{"compound": "FeMn5", "system": "(010) slab, ca. 11 Å thick, outermost manganese exchanged for chromium", "method": "LDA", "remark": "doubtful", "computed band gap [eV]": 0.00}
{"compound": "Ti2Si", "space_group": "I4/mcm", "system": "(100) slab, 12.2-Å-thick slab", "method": "r2SCAN", "surface energy [J/m2]": 2.86}
{"compound": "AuPdV", "space_group": "I4mm", "method": "r2SCAN", "formation energy [eV/atom]": -0.14}
{"compound": "SnGeSSe", "space_group": "Pm", "system": "neutral Sn vacancy (site 3 of 4), 32-atom cell, from the pure elements", "method": "PET-OMat-S (machine-learned potential)", "remark": "doubtful: it includes the strain energy of another functional's geometry", "formation energy [eV]": 1.68}
{"compound": "YLiI4", "space_group": "P2/m", "system": "nanosheet, 2L", "method": "rev-vdW-DF2", "ionization potential [eV]": 6.47}
{"compound": "BaAg2SiSe2Te2", "space_group": "Fmm2", "system": "Cl substituting for Se, 1 in 8", "method": "r2SCAN", "computed widest gap near the Fermi level [eV]": 0.557, "computed gap between filled and empty levels [eV]": 0.000}
{"compound": "Li5PS4Cl2", "space_group": "Amm2", "system": "point defect Bi_S (4-fold site), dopant: Bi, 6.25%", "method": "r2SCAN", "computed widest gap near the Fermi level [eV]": 0.750, "computed gap between filled and empty levels [eV]": 0.609}
{"compound": "Ru4NiAl3Ge2", "space_group": "C2/m", "method": "PET-OMat-S (machine-learned potential)", "transverse speed of sound in a polycrystal [km/s]": 3.321, "elastic Debye temperature [K]": 464.7}
{"compound": "InCuGd", "space_group": "P-62m", "system": "(10-10) slab, 19.2-Å-thick slab", "method": "PBEsol", "density of states within about 0.2 eV of the Fermi level [states/eV per atom]": 0.813, "spin polarisation near the Fermi level [%]": -24.65, "largest spin moment on one atom [μB]": 7.052}
{"compound": "Al8P3As4Sb", "space_group": "Pm", "system": "neutral Sb vacancy, 64-atom cell, from the pure elements", "method": "LDA", "remark": "doubtful: it includes the strain energy of another functional's geometry", "formation energy [eV]": 2.63}
{"compound": "InRh3Mg2", "space_group": "P4/mmm", "system": "(110) slab, 4.4-Å-thick slab", "method": "r2SCAN", "density of states within about 0.2 eV of the Fermi level [states/eV per atom]": 1.187}
{"compound": "GaZnAu2Sr", "space_group": "I-4m2", "system": "point defect In_Ga, sublattice concentration 1/5", "method": "OFR2", "density of states within about 0.4 eV of the Fermi level [states/eV per atom]": 0.459}
{"compound": "ordered Cd0.125Hg0.375Zn0.5Te", "space_group": "Pmm2", "system": "neutral point defect V_Te (next to 4 Zn), relative to the pure elements, supercell of 32 atoms", "method": "r2SCAN", "formation energy [eV]": 3.48}
{"compound": "NbZrHf6N8", "space_group": "Cm", "method": "PBEsol", "density of states within about 0.4 eV of the Fermi level [states/eV per atom]": 0.317}
{"compound": "Y3Sb2S", "space_group": "P-3m1", "system": "(10-10) slab, 14.4-Å-thick slab", "method": "r²SCAN+rVV10", "computed band gap [eV]": 0.00}
{"compound": "matlockite-type europium(III) oxychloride", "method": "mBEEF", "density of states within about 0.4 eV of the Fermi level [states/eV per atom]": 0.932, "spin polarisation near the Fermi level [%]": 99.84, "largest spin moment on one atom [μB]": 6.155}
{"compound": "La2OS2", "space_group": "Cmc21", "system": "(010) slab, 15.3-Å-thick slab", "method": "HSE06", "electron affinity [eV]": 2.36}
{"compound": "ScLaC", "space_group": "Pmmn", "system": "neutral point defect Sc_i, relative to the pure elements, supercell of 36 atoms", "method": "r2SCAN", "formation energy [eV]": 1.14}
{"compound": "OsThSi3", "space_group": "I4mm", "method": "r2SCAN", "formation energy [eV/atom]": -0.69}
{"compound": "HfNbN2", "space_group": "Pbcm", "system": "neutral N vacancy (next to 4 Hf and 2 Nb), 32-atom cell, from the pure elements", "method": "MACE-MPA-0 (machine-learned potential)", "formation energy [eV]": 2.70}
{"compound": "CaY2ZrAs4", "space_group": "P2/m", "method": "HISS", "density of states within about 0.4 eV of the Fermi level [states/eV per atom]": 0.083}
{"compound": "ordered BeSe0.5Te0.5", "space_group": "I-42d", "system": "point defect P_Se, sublattice concentration 1/16", "method": "r2SCAN", "lattice constant a [Å]": 5.402, "lattice constant c [Å]": 10.81, "mean distance from the doped site to its 4 nearest neighbours [Å]": 2.138, "change in volume per atom [%]": -0.430}
{"compound": "AlB2-type scandium diboride", "system": "point defect Sn_Sc, sublattice concentration 1/8", "method": "r2SCAN", "substitution energy [eV]": 4.91}
{"compound": "AlIrFeNb", "space_group": "F-43m", "system": "(110) slab, 4.3-Å-thick slab", "method": "PBEsol+DMFT", "computed band gap [eV]": 0.00}